Computed values

crystal, symmetry, case, functional, ρ [g/cm³], relative volume difference from the pristine crystal with the same number of sites (uncertain by 0.5 percentage points or more) [%]
nickel monoaluminide (NiAl), Pm-3m, "random distribution of Si on the Al sublattice, 11.8 defects per 100 lattice sites, i.e. 24% of the Al sublattice", DFT-PBEsol, 6.20, -1.5